revTPSS gives tetragonal chromium molybdenum oxide CrMoO6 (space group P4/mmm) a density of states within about 0.2 eV of the Fermi energy of 0.487 states/eV per atom.

DFT-PBEsol gives trigonal Zn7MgS5Se3 (space group P3m1) an enthalpy of formation of -0.8 eV per atom.

DFT-r2SCAN predicts that tetragonal TaGeNi12Ga2 (space group I4/mmm) (-4.5% (001) biaxial strain) has a volume of 11 Å³/atom.

MACE-MPA-0+D3(BJ) (machine-learned potential) predicts that rhombohedral NbCu3SeTe3 (space group R3m) (remark: without LO-TO splitting) has a maximum zone-center phonon frequency (no LO-TO splitting) of 287 1/cm.

PBE0 gives trigonal PtSn3S6Se2 (space group P3m1) a calculated minimum direct band gap of 2.851 eV.

r2SCAN-L predicts that cubic copper bismuth sulfide Cu3BiS4 (space group P-43m) has a volume of 21 Å³/atom.

DFT-PBEsol gives Pb3ZrTiRuO9 (space group Amm2) (+2.4% biaxial strain in the (100) plane, other dimensions held) a density of states within about 0.4 eV of the Fermi energy of 0.222 states/eV per atom, a degree of spin polarisation around EF of -35.61 %, a largest atomic spin magnetic moment of 1.060 μB, an E(ε) − E(0) of 13.18 meV/atom and a mean in-plane normal stress in the tension-positive convention of 6.143 GPa.

DFT-PBEsol gives tetragonal molybdenum cobalt silicide MoCoSi (space group P4/nmm) a bulk elastic modulus of 256 GPa.